First-principles data

La6IrTe2 in P31m, P substituting for Te, 1 in 6 / HSE / substitution energy: 0.67 eV
GaHg2AgSe4 in I-42m, No. 121, Tl_{Hg} defect, substituted fraction x = 1/8 / LDA (remark: doubtful: it includes the strain energy of another functional's geometry) / substitution energy: 0.32 eV
MgCsI3 in P6_3/mmc, No. 194, Te_{I} defect, substituted fraction x = 1/18 / r²SCAN / substitution energy: 2.15 eV
PdZrSi in P31m, No. 157, Al_{Si} defect (next to 6 Pd and 3 Zr), substituted fraction x = 1/9 / MS-PBEl (remark: doubtful: it includes the strain energy of another functional's geometry) / substitution energy: 0.35 eV
Ga7Te10 in R32, No. 155, Mo_{Te} defect (site 2 of 5), substituted fraction x = 1/20 / LDA (remark: doubtful: it includes the strain energy of another functional's geometry) / substitution energy: 4.96 eV
ordered In0.25Ga0.25Al0.5P in P-4m2, No. 115, Pb_{Al} defect (site 3 of 3), substituted fraction x = 1/8 / PET-OMAD-S+D3(BJ) (machine-learned potential) / substitution energy: 2.27 eV
CaSrNI in P-6m2, No. 187, Br_{I} defect (next to 6 Ca), substituted fraction x = 1/8 / HSE (remark: doubtful: it includes the strain energy of another functional's geometry) / substitution energy: -0.73 eV
Cd2BeMgTe4 in P1, No. 1, As_{Te} defect (site 1 of 4), substituted fraction x = 1/16 / r²SCAN / substitution energy: 1.68 eV
Al6C3N2 in R-3m, No. 166, Br_{C} defect (4-fold site), substituted fraction x = 1/9 / r²SCAN / substitution energy: 3.32 eV
L12 Ni3Ge in Pm-3m, Li substituting for Ge, 1 in 8 / BEEF-vdW (remark: doubtful: it includes the strain energy of another functional's geometry) / substitution energy: 1.15 eV
ordered Hg0.75Zn0.25Se in I-42m, No. 121, Tl_{Hg} defect (site 2 of 2), substituted fraction x = 1/12 / GAM / substitution energy: 0.00 eV
ZnCd2Se3 in Imm2, No. 44, Cu_{Cd} defect, substituted fraction x = 1/10 / HSE (remark: doubtful: it includes the strain energy of another functional's geometry) / substitution energy: 1.98 eV
AlAu2Zr3 in Fd-3m, No. 227, Zn_{Au} defect, substituted fraction x = 1/8 / vdW-DF2 (remark: doubtful: it includes the strain energy of another functional's geometry) / substitution energy: 0.32 eV
SnCsSb in P6_3mc, No. 186, Bi_{Sb} defect, substituted fraction x = 1/8 / HSE (remark: doubtful: it includes the strain energy of another functional's geometry) / substitution energy: 0.22 eV
ZrCu2Tl2S4 in P-1, No. 2, Sb_{S} defect (3-fold site), substituted fraction x = 1/12 / GGA-PBEsol / substitution energy: 2.44 eV
V5As3 in C2/c, No. 15, Ge_{As} defect (next to 2 As and 8 V), substituted fraction x = 1/12 / GGA-PBEsol / substitution energy: -0.23 eV
1T-PtSe2 in P-3m1, Te substituting for Pt, 1 in 9 / SCAN+rVV10 / substitution energy: 2.00 eV
SnGe11 in P-4m2, No. 115, B_{Ge} defect (site 1 of 6), substituted fraction x = 1/44 / GGA-PBEsol / substitution energy: 0.96 eV
AlB2-type TiB2 in P6/mmm, Ru substituting for Ti, 1 in 8 / GGA-PBEsol / substitution energy: 3.61 eV
Sn3Nb10Ta2As in Pmmm, No. 47, Ga_{Sn} defect (next to 12 Nb), substituted fraction x = 1/6 / SevenNet-l3i5 (machine-learned potential) / substitution energy: -0.09 eV
Cu3CaS3 in R-3, No. 148, Sr_{Ca} defect, substituted fraction x = 1/8 / r²SCAN / substitution energy: 0.12 eV
Mo6VTi in P4/mmm, No. 123, Sn_{V} defect, substituted fraction x = 1/4 / r²SCAN / substitution energy: 1.41 eV
Sc2Mg3SiO8 in Cm, No. 8, Cu_{Mg} defect (site 1 of 3), substituted fraction x = 1/6 / r²SCAN / substitution energy: 4.90 eV
TaPd in P4/nmm, Ca substituting for Pd, 1 in 16 / r²SCAN / substitution energy: 3.19 eV
GaCr4W in F-43m, No. 216, Pb_{Ga} defect, substituted fraction x = 1/4 / GGA-PBEsol / substitution energy: 2.24 eV
Sc2CoAl4Ge2 in I4/mmm, Cu substituting for Ge, 1 in 8 / HSE / substitution energy: 1.18 eV
RhYH6 in R-3m, No. 166, Ba_{Y} defect, substituted fraction x = 1/4 / SCAN+rVV10 (remark: doubtful: it includes the strain energy of another functional's geometry) / substitution energy: 2.48 eV
Al8Mo3 in C2/m, No. 12, Ga_{Al} defect (site 4 of 4), substituted fraction x = 1/24 / GGA-PBEsol / substitution energy: 0.12 eV
Ir3Fe in Pm-3m, No. 221, Cd_{Fe} defect, substituted fraction x = 1/8 / SevenNet-0 (machine-learned potential) / substitution energy: 1.29 eV
NbTa2Si3C6 in P3m1, No. 156, N_{C} defect (site 6 of 6), substituted fraction x = 1/24 / SOGGA11 / substitution energy: -0.70 eV
Nb5Ba2O9 in P4/mmm, No. 123, Rb_{Ba} defect, substituted fraction x = 1/4 / GGA-PBEsol / substitution energy: 1.80 eV
AlSb in F-43m, Fe substituting for Al, 1 in 27 / TM (remark: doubtful: it includes the strain energy of another functional's geometry) / substitution energy: 2.08 eV